Calculated properties

- Ti2W7 (P-3m1), +3.6% uniaxial strain along [1-100]: DFT-LDA electronic density of states near the Fermi level (within about 0.2 eV) 0.662 states/eV per atom
- AuSrAs (P-6m2, #187): PET-OMAD-S (machine-learned potential) elastic tensor component C44 24.05 GPa, isotropic Poisson ratio (VRH) 0.274, vL (polycrystal) 3.573 km/s, vt (polycrystal) 1.994 km/s, elastic Debye temperature θD 228.1 K
- KNp2S6 (Immm): HSE06 hybrid DFT largest on-site spin moment 3.253 Bohr magnetons
- TaTiRuO6 (P42nm, #102): PET-OMat-S (machine-learned potential) atomic volume 11 Å³ per atom
- Ag2Mn2AsS6 (C2/m, #12), treated as non-magnetic: DFT-LDA (remark: doubtful: it includes the strain energy of another functional's geometry) E − EFM (FM-initialized reference) 100.8 meV per Mn atom
- BiTi (Pm-3m, #221): optB88-vdW electronic density of states near the Fermi level (within about 0.2 eV) 1.435 states/eV per atom, average vF 3.110 10⁵ m/s
- Cd2AgSc (Fm-3m, #225): SevenNet-l3i5 (machine-learned potential) atomic volume 20 Å³ per atom
- Cu4La4O4SSe3 (P4mm, #99), +1.6% uniaxial deformation along [110]: r2SCAN meta-GGA average lateral strain -0.475 %
- Bi2O3 (P-421c), -1% biaxial strain in the (001) plane: r2SCAN meta-GGA E(ε) − E(0) 1.300 meV/atom, ⟨σ∥⟩ (tension positive) -0.903 GPa
- CuMn5Ge2 (Amm2, #38), -3% uniaxial deformation along [010]: r2SCAN meta-GGA first-shell Ge bond distance (max.) 2.741 Å, average lateral strain 0.590 %
- BAl5N5Sb (P3m1, #156): HSE06 hybrid DFT (remark: doubtful: it includes the strain energy of another functional's geometry) formation energy per atom -1.0 eV atom⁻¹
- Sc3As2Bi (P63/mmc, #194), with the lattice vectors of Sc3P2Bi: TASK electronic density of states near the Fermi level (within about 0.4 eV) 0.265 states/eV per atom
- CuV2 (Fmmm, #69), +2.4% (001) biaxial strain: HSE06 hybrid DFT average vF 4.731 10⁵ m/s
- NiCu2Ir (I4/mmm, #139), -2.4% (100) biaxial strain: r2SCAN meta-GGA calculated band-gap energy 0.0 eV
- CsAlAsH (P3m1), +0.8% biaxial strain in the (0001) plane: DFT-LDA hole eff. mass (directional harmonic avg.) 1.160 m₀, E(ε) − E(0) 0.739 meV/atom, ⟨σ∥⟩ (tension positive) 0.734 GPa
- B1 CdO, +0.8% (001) biaxial strain: PET-OMat-S (machine-learned potential) E(ε) − E(0) 0.808 meV/atom, ⟨σ∥⟩ (tension positive) 1.197 GPa
- CuCoY4S2 (Amm2, #38), -3% (001) biaxial strain: WC electronic density of states near the Fermi level (within about 0.2 eV) 0.642 states/eV per atom, E(ε) − E(0) 24.85 meV/atom, ⟨σ∥⟩ (tension positive) -6.840 GPa
- IrCu7 (P-6m2): SevenNet-0 (machine-learned potential) atomic volume 14 Å³ per atom
- Ga4CdSb4Se (R3m, #160), +1.6% (0001) biaxial strain, out-of-plane dimension fixed: DFT (PBEsol) calculated band-gap energy 0.0 eV
- FeYB (P4/nmm, #129), +1% (001) biaxial strain: PBEsol+SOC calculated band-gap energy 0.0 eV
- Mn2SbN (P-6m2, #187): DFT (PBEsol) (remark: not the ground state) formation energy per atom 0.1 eV atom⁻¹
- Co6NiGe (P-6m2, #187), +1.5% (0001) biaxial strain: PBEsol+DMFT calculated band-gap energy 0.0 eV
- LiBC4N4 (P-43m, #215): DFT (PBEsol) electron effective mass m* 3.33 m₀
- PbTl2HgBr4 (C2/m, #12), -1.5% (100) biaxial strain: WC hole eff. mass (directional harmonic avg.) 0.448 m₀
- ScIn2B2N5 (R3m, #160): r2SCAN meta-GGA calculated density 5.312 g/cm³, average nearest-neighbour interatomic distance 1.804 Å, cell parameter a 3.170 Å, c-axis lattice parameter 39.47 Å, average distance from the Sc site to its 4 nearest neighbors 2.034 Å
- CsGeBiI6 (P312, #149): DFT (PBEsol) electron effective mass m* 0.54 m₀
- Zr2LaCd3 (P4/mmm, #123), with the lattice vectors of Mg3LaZr2: WC electronic density of states near the Fermi level (within about 0.2 eV) 1.091 states/eV per atom
- YCoNi2 (R3m): DFT (PBE) formation energy per atom -0.3 eV atom⁻¹
- Al3B2Sb5 (I-4m2, #119), -4.5% (001) biaxial strain, out-of-plane dimension fixed: sX-LDA calculated band-gap energy 0.4 eV
- Sn4H8N2S2 (C2/c, #15), -2% (001) biaxial strain: r2SCAN+rVV10 electron effective mass m* 0.67 m₀
- GaCd3Zr2 (Fmmm, #69): TASK electronic density of states near the Fermi level (within about 0.4 eV) 0.474 states/eV per atom
- BiHg3I3 (Pm, #6), -4.5% uniaxial deformation along [010]: r2SCAN+rVV10 E(ε) − E(0) 3.696 meV/atom, uniaxial normal stress (compression negative) -0.668 GPa